First-principles data

Q: What does revPBE give for a two-dimensional (2D) nanosheet of MoTe₂?
A: The electron affinity χ is 3.8 eV.

Task: estimate the PBE0@PBE result for a sheet of MoSSe.
Answer: electron affinity χ 3.4 eV

Q: What does PBE+D3(BJ) give for a two-dimensional (2D) nanosheet of MgI₂ (uniaxial ΔL/L_0 = -0.8% along the in-plane direction orthogonal to a shortest lattice vector)?
A: The electron affinity χ is 2.7 eV.

Task: estimate the PBE0@PBE result for a sheet of Bi4O3Se3.
Answer: electron affinity χ 4.6 eV

Q: What does rev-vdW-DF2 give for a two-dimensional (2D) nanosheet of Ge₄SSeTe₂ (biaxially strained in plane by +3%)?
A: The electron affinity χ is 4.0 eV.

Task: estimate the PBEsol result for a two-dimensional (2D) nanosheet of GeSb₂S₄ (remark: doubtful).
Answer: electron affinity χ 5.0 eV

Q: What does PBE give for a two-dimensional (2D) nanosheet of Bi₅SbS₉ (biaxially strained in plane by +3%)?
A: The electron affinity χ is 5.6 eV.

Task: estimate the r2SCAN result for a two-dimensional (2D) nanosheet of MoWO₆ (remark: doubtful).
Answer: electron affinity χ 8.0 eV

Task: estimate the PBE result for a two-dimensional (2D) nanosheet of SnS (biaxially strained in plane by +3%).
Answer: electron affinity χ 3.3 eV

Task: estimate the HSE06 result for a two-dimensional (2D) nanosheet of WS₂ (biaxially strained in plane by -0.5%).
Answer: electron affinity χ 3.7 eV

Q: What does optB88-vdW give for a sheet of InSe?
A: The electron affinity χ is 4.8 eV.

Q: What does PBE give for a sheet of PbO?
A: The electron affinity χ is 2.1 eV.

Task: estimate the PBEsol result for a sheet of PbSnCl4.
Answer: electron affinity χ 4.3 eV

Q: What does r²SCAN+rVV10 give for a two-dimensional (2D) nanosheet of Pt₃S₃Te₂Se (biaxially strained in plane by +2%) (remark: doubtful)?
A: The electron affinity χ is 4.0 eV.

Q: What does PBE give for a two-dimensional (2D) nanosheet of SnSSe (biaxially strained in plane by -0.8%) (remark: doubtful)?
A: The electron affinity χ is 5.6 eV.

Task: estimate the HSE06 result for a two-dimensional (2D) nanosheet of SnZrSe₄ (biaxially strained in plane by +1.5%).
Answer: electron affinity χ 6.1 eV

Task: estimate the PBE+SOC result for a two-dimensional (2D) nanosheet of GaSe.
Answer: electron affinity χ 4.0 eV

Q: What does LAK give for a two-dimensional (2D) nanosheet of Sb₂Te₃?
A: The electron affinity χ is 3.8 eV.

Q: What does PBE0@PBE give for a two-dimensional (2D) nanosheet of TlI (biaxially strained in plane by +6%)?
A: The electron affinity χ is 2.1 eV.

Q: What does PBE give for a two-dimensional (2D) nanosheet of TiSSe (with the lattice vectors of SnSSe) (remark: doubtful)?
A: The electron affinity χ is 5.4 eV.

Q: What does HSE06@PBE give for a sheet of Bi3SbSe6?
A: The electron affinity χ is 4.8 eV.

Task: estimate the PBEsol result for a sheet of SnI2.
Answer: electron affinity χ 3.9 eV

Task: estimate the r2SCAN result for a sheet of GeSnI4 (+1.5% biaxial strain in its plane).
Answer: electron affinity χ 4.0 eV

Q: What does PBEsol give for a two-dimensional (2D) nanosheet of NbReS₂Te₂ (biaxially strained in plane by +1.2%) (remark: doubtful)?
A: The electron affinity χ is 3.7 eV.

Task: estimate the LDA result for a two-dimensional (2D) nanosheet of Ge₂SSe (biaxially strained in plane by -1.2%) (remark: doubtful).
Answer: electron affinity χ 3.6 eV

Q: What does PBE give for a two-dimensional (2D) nanosheet of PtNiO₄?
A: The electron affinity χ is 6.7 eV.

Task: estimate the PBEsol result for a two-dimensional (2D) nanosheet of Mo₂S₃Se (remark: doubtful).
Answer: electron affinity χ 3.9 eV

Q: What does PBE give for a two-dimensional (2D) nanosheet of GaInSSe (uniaxial Δa/a_0 = +2%, with a the shortest lattice vector) (remark: doubtful)?
A: The electron affinity χ is 4.7 eV.

Task: estimate the PBE result for a two-dimensional (2D) nanosheet of CaHBr.
Answer: electron affinity χ 2.8 eV

Q: What does PBE give for a two-dimensional (2D) nanosheet of CrCl₃?
A: The electron affinity χ is 4.6 eV.

Q: What does PBEsol give for a sheet of HfSn2S5Se (+1.2% biaxial strain in its plane)?
A: The electron affinity χ is 5.6 eV.

Task: estimate the PBE result for a two-dimensional (2D) nanosheet of GeSb₂Te₄ (uniaxial Δa/a_0 = -1%, with a the shortest lattice vector).
Answer: electron affinity χ 4.1 eV